First-principles data

Q: What does CCSD(T)//PBE0-D3(BJ) give for the gas-phase reaction SiH3(NEt2) → SiH3 + NEt2 (remark: not checked against measurements)?
A: The bond dissociation energy at 298 K (as an enthalpy) is 369.5 kJ mol⁻¹.

Task: estimate the r²SCAN-D4//PBE0-D3(BJ) result for the gas-phase reaction GaMe2(NHiPr) → GaMe2 + NHiPr (remark: not checked against measurements).
Answer: bond dissociation energy at 298 K (as an enthalpy) 342.6 kJ mol⁻¹

Task: estimate the CCSD(T)//PBE0-D3(BJ) result for the gas-phase reaction InMeCl2 → InMeCl + Cl (remark: not checked against measurements).
Answer: bond dissociation energy at 298 K (as an enthalpy) 378.8 kJ mol⁻¹

Q: What does PBE0-D3(BJ) give for the gas-phase reaction TaCl4(OMe) → TaCl3(OMe) + Cl?
A: The bond dissociation energy at 298 K (as an enthalpy) is 378.7 kJ mol⁻¹ and the entropy of reaction at 298 K and 1 bar is 148 J/(mol K).

Q: What does PBE0-D3(BJ) give for the gas-phase reaction VCl3(NHMe) → VCl3 + NHMe (remark: not checked against measurements)?
A: The bond dissociation energy at 298 K (as an enthalpy) is 267.7 kJ mol⁻¹ and the entropy of reaction at 298 K and 1 bar is 172 J/(mol K).

Task: estimate the CCSD(T)//PBE0-D3(BJ) result for the gas-phase reaction GaMe2(acac) → GaMe2 + acac (acac: acetylacetonato) (remark: not checked against measurements).
Answer: bond dissociation energy at 298 K (as an enthalpy) 461.1 kJ mol⁻¹

Task: estimate the ωB97M(2)//PBE0-D3(BJ) result for the gas-phase reaction BHI2 → BI2 + H (remark: not checked against measurements).
Answer: bond dissociation energy at 298 K (as an enthalpy) 426.6 kJ mol⁻¹

Q: What does ωB97M(2)//PBE0-D3(BJ) give for the gas-phase reaction Sn(nBu)Cl3 → SnCl3 + nBu?
A: The bond dissociation energy at 298 K (as an enthalpy) is 287.9 kJ mol⁻¹.

Task: estimate the ωB97M(2)//PBE0-D3(BJ) result for the gas-phase reaction W(OEt)6 → W(OEt)5 + OEt (remark: not checked against measurements).
Answer: bond dissociation energy at 298 K (as an enthalpy) 321.6 kJ mol⁻¹

Task: estimate the PBE0-D3(BJ) result for the gas-phase reaction MoF5 → MoF4 + F.
Answer: bond dissociation energy at 298 K (as an enthalpy) 383.2 kJ mol⁻¹ and entropy of reaction at 298 K and 1 bar 138 J/(mol K)

Task: estimate the r²SCAN-D4//PBE0-D3(BJ) result for the gas-phase reaction GaMe2(NH2) → GaMe2 + NH2 (remark: not checked against measurements).
Answer: bond dissociation energy at 298 K (as an enthalpy) 371.2 kJ mol⁻¹

Task: estimate the ωB97M-V//PBE0-D3(BJ) result for the gas-phase reaction TaF5(thf) → TaF5 + THF (thf: tetrahydrofuran) (remark: not checked against measurements).
Answer: bond dissociation energy at 298 K (as an enthalpy) 125.4 kJ mol⁻¹, free energy change ΔG for the reaction at 298 K, 1 bar 76 kJ mol⁻¹, free energy change ΔG for the reaction at 500 K, 1 bar 42 kJ mol⁻¹ and free energy change ΔG for the reaction at 700 K, 1 bar 8 kJ mol⁻¹

Task: estimate the CCSD(T)//PBE0-D3(BJ) result for the gas-phase reaction GeH3(NEtMe) → GeH2(NEtMe) + H.
Answer: bond dissociation energy at 298 K (as an enthalpy) 336.5 kJ mol⁻¹

Task: estimate the CCSD(T)//PBE0-D3(BJ) result for the gas-phase reaction W(C2H4)(CO)5 → W(C2H4)(CO)4 + CO.
Answer: bond dissociation energy at 298 K (as an enthalpy) 153.3 kJ mol⁻¹

Q: What does ωB97M-V//PBE0-D3(BJ) give for the gas-phase reaction ZrI4 → ZrI3 + I (remark: not checked against measurements)?
A: The bond dissociation energy at 298 K (as an enthalpy) is 305.9 kJ mol⁻¹, the free energy change ΔG for the reaction at 298 K, 1 bar is 261 kJ mol⁻¹, the free energy change ΔG for the reaction at 500 K, 1 bar is 229 kJ mol⁻¹ and the free energy change ΔG for the reaction at 700 K, 1 bar is 197 kJ mol⁻¹.

Q: What does r²SCAN-D4//PBE0-D3(BJ) give for the gas-phase reaction Fe(mmp)3 → Fe(mmp)2 + mmp (mmp: 1-methoxy-2-methyl-2-propoxo) (remark: not checked against measurements)?
A: The bond dissociation energy at 298 K (as an enthalpy) is 279.6 kJ mol⁻¹.

Task: estimate the r²SCAN-D4//PBE0-D3(BJ) result for the gas-phase reaction Ti(nBu)(NMe2)3 → Ti(NMe2)3 + nBu.
Answer: bond dissociation energy at 298 K (as an enthalpy) 247.9 kJ mol⁻¹

Q: What does ωB97M(2)//PBE0-D3(BJ) give for the gas-phase reaction ReF5 → ReF4 + F?
A: The bond dissociation energy at 298 K (as an enthalpy) is 386.9 kJ mol⁻¹.

Q: What does PBE0-D3(BJ) give for the gas-phase reaction InH2(NEtMe) → InH(NEtMe) + H (remark: not checked against measurements)?
A: The bond dissociation energy at 298 K (as an enthalpy) is 287.6 kJ mol⁻¹ and the entropy of reaction at 298 K and 1 bar is 119 J/(mol K).

Task: estimate the r²SCAN-D4//PBE0-D3(BJ) result for the gas-phase reaction Al(thd)3 → Al(thd)2 + thd (thd: 2,2,6,6-tetramethyl-3,5-heptanedionato) (remark: not checked against measurements; the program warned about an electronic state).
Answer: bond dissociation energy at 298 K (as an enthalpy) 427.2 kJ mol⁻¹

Task: estimate the PBE0-D3(BJ) result for the gas-phase reaction InMe2(NH2) → InMe(NH2) + Me (remark: not checked against measurements).
Answer: bond dissociation energy at 298 K (as an enthalpy) 259.0 kJ mol⁻¹ and entropy of reaction at 298 K and 1 bar 158 J/(mol K)

Q: What does ωB97M-V//PBE0-D3(BJ) give for the gas-phase reaction IrH(PF3)4 → Ir(PF3)4 + H (remark: not checked against measurements)?
A: The bond dissociation energy at 298 K (as an enthalpy) is 356.1 kJ mol⁻¹, the free energy change ΔG for the reaction at 298 K, 1 bar is 312 kJ mol⁻¹, the free energy change ΔG for the reaction at 500 K, 1 bar is 282 kJ mol⁻¹ and the free energy change ΔG for the reaction at 700 K, 1 bar is 252 kJ mol⁻¹.

Q: What does PBE0-D3(BJ) give for the gas-phase reaction SiMe3Cl → SiMe3 + Cl?
A: The bond dissociation energy at 298 K (as an enthalpy) is 481.5 kJ mol⁻¹ and the entropy of reaction at 298 K and 1 bar is 140 J/(mol K).

Task: estimate the PBE0-D3(BJ) result for the gas-phase reaction HfCp2Cl2 → HfCp2Cl + Cl (remark: not checked against measurements).
Answer: bond dissociation energy at 298 K (as an enthalpy) 444.1 kJ mol⁻¹ and entropy of reaction at 298 K and 1 bar 139 J/(mol K)

Task: estimate the PBE0-D3(BJ) result for the gas-phase reaction IrCp(cod) → Ir(cod) + Cp (cod: 1,5-cyclooctadiene) (remark: not checked against measurements).
Answer: bond dissociation energy at 298 K (as an enthalpy) 468.4 kJ mol⁻¹ and entropy of reaction at 298 K and 1 bar 211 J/(mol K)

Task: estimate the PBE0-D3(BJ) result for the gas-phase reaction PMe2(nPr) → PMe2 + nPr.
Answer: bond dissociation energy at 298 K (as an enthalpy) 288.0 kJ mol⁻¹ and entropy of reaction at 298 K and 1 bar 191 J/(mol K)

Task: estimate the PBE0-D3(BJ) result for the gas-phase reaction PH2(NH2) → PH2 + NH2 (remark: not checked against measurements).
Answer: bond dissociation energy at 298 K (as an enthalpy) 311.4 kJ mol⁻¹ and entropy of reaction at 298 K and 1 bar 148 J/(mol K)

Q: What does r²SCAN-D4//PBE0-D3(BJ) give for the gas-phase reaction BBr3(NHMe2) → BBr3 + HNMe2 (remark: this method missed its lab check)?
A: The bond dissociation energy at 298 K (as an enthalpy) is 134.5 kJ mol⁻¹.

Q: What does ωB97M-V//PBE0-D3(BJ) give for the gas-phase reaction MoMe5 → MoMe4 + Me?
A: The bond dissociation energy at 298 K (as an enthalpy) is 125.9 kJ mol⁻¹, the free energy change ΔG for the reaction at 298 K, 1 bar is 80 kJ mol⁻¹, the free energy change ΔG for the reaction at 500 K, 1 bar is 49 kJ mol⁻¹ and the free energy change ΔG for the reaction at 700 K, 1 bar is 17 kJ mol⁻¹.

Task: estimate the PBE0-D3(BJ) result for the gas-phase reaction InBr3 → InBr2 + Br (remark: not checked against measurements).
Answer: bond dissociation energy at 298 K (as an enthalpy) 301.2 kJ mol⁻¹ and entropy of reaction at 298 K and 1 bar 143 J/(mol K)

Task: estimate the r²SCAN-D4//PBE0-D3(BJ) result for the gas-phase reaction GaF3(OH2) → GaF3 + H2O (remark: this method missed its lab check).
Answer: bond dissociation energy at 298 K (as an enthalpy) 105.9 kJ mol⁻¹

Q: What does CCSD(T)//PBE0-D3(BJ) give for the gas-phase reaction SnMe(NMe2)3 → SnMe(NMe2)2 + NMe2 (remark: not checked against measurements)?
A: The bond dissociation energy at 298 K (as an enthalpy) is 256.1 kJ mol⁻¹.